NiMoF6 (R-3, no. 148), -1.2% uniaxial strain along [0001]
functional: MACE-MPA-0 (machine-learned potential)
volume: 14.2 Å³ per atom

HgTa2O6 (P4_2/mnm, no. 136), +3% biaxial strain in the (001) plane
functional: TM
volume: 13.3 Å³ per atom

ordered Ga0.25Al0.75As0.5P0.5 (Pm, no. 6)
functional: GFN1-xTB (tight binding)
volume: 21.8 Å³ per atom

Ta2ReS2Se4 (P3m1, no. 156)
functional: DFT (LDA)
density of states N(E) averaged over approximately E_F ± 0.2 eV: 0.703 states/eV per atom

Cd2CoPtN (P4/mmm)
functional: DFT-PBEsol
remark: without LO-TO splitting
highest optical phonon frequency at Γ: 932 1/cm

C4H3Cl2NS (P21/c), at 6 GPa
functional: r2SCAN+D3(BJ)
electron effective mass m*: 1.17 m0

Li2GeSe3 (Cm, no. 8)
functional: DFT-PBEsol
formation energy: -0.65 eV per atom

ordered PdS0.5Se0.5 (P-4m2, no. 115)
functional: DFT-PBEsol
single-crystal elastic constant C13: 105.3 GPa
single-crystal elastic constant C33: 224.5 GPa
single-crystal elastic constant C44: 9.78 GPa
Hill-averaged Poisson ratio: 0.427
aggregate compressional wave velocity V_P: 4.285 km s⁻¹
isotropic aggregate V_S: 1.528 km s⁻¹

HfMn2P2 (I4/mmm)
functional: DFT-HSE06
single-crystal elastic constant C33: 390.1 GPa
single-crystal elastic constant C44: 131.8 GPa
Hill-averaged Poisson ratio: 0.274
aggregate compressional wave velocity V_P: 6.604 km s⁻¹
isotropic aggregate V_S: 3.687 km s⁻¹
θ_D^el: 523.7 K

RuBi2 (C2/m, no. 12)
functional: DFT-r2SCAN
volume: 26.0 Å³ per atom

Rb2MoOCl5 (I4mm, no. 107), +2% biaxial strain in the (110) plane, other dimensions held
functional: DFT-r2SCAN
largest atomic spin magnetic moment: 0.879 μB
E_strain: 1.523 meV per atom
half-trace of the in-plane stress tensor (compression negative): 0.552 GPa

ScInS2 (P6_3/mmc, no. 194), +1% biaxial strain in the (10-10) plane
functional: DFT-HSE06
volume: 22.9 Å³ per atom

Co4PtNi3 (C2/m), -2.25% biaxial strain in the (100) plane
functional: DFT-PBEsol
magnetic moment: 1.14 μB/atom

ordered Li0.5Na0.5BiSe2 (P2/m, no. 10)
functional: DFT-PBEsol
formation energy: -0.72 eV per atom

RbVBr3 (P63/mmc), -1.5% uniaxial strain along [1-100]
functional: DFT-PBEsol
magnetic moment: 0.60 μB/atom

MnAl2PbO6 (R3, no. 146)
functional: DFT (LDA)
remark: not the ground state; doubtful: it includes the strain energy of another functional's geometry
formation energy: -2.39 eV per atom